{"compound": "diamond cubic Si", "space_group": "Fd-3m", "system": "Tl on Si's site, charge 0, spin 1/2, about C3v symmetry, nucleus: Si with 4 Si at 2.35 to 2.36 Å, 3.71 Å from the atom with the most spin, mean of 3 alike", "method": "DFT-HSE06", "remark": "probably depends on the cell's size; the isotropic part lacks core polarization", "isotropic hyperfine interaction with the ²⁹Si nucleus [MHz]": -9.29, "anisotropic part b of the silicon-29 hyperfine interaction (where A∥ = a + 2b) [MHz]": -4.86}